Computed values

At the r2SCAN+rVV10 level, the (201) surface of InPb3Bi (space group Cm) shows a surface energy of 0.5 J/m².
At the r2SCAN+rVV10 level, the (111) surface of Be2ClF7 (space group Cc) (remark: may be polar) shows a surface energy of 0.6 J/m².
According to r²SCAN, the (111) face of AlLa3Te6 (space group Cmc21, orthorhombic) has a surface energy of 0.5 J/m².
At the r²SCAN level, the (102) face of Mo4TaTiSc4C10 (space group P2/m, monoclinic) shows a surface energy of 2.5 J/m².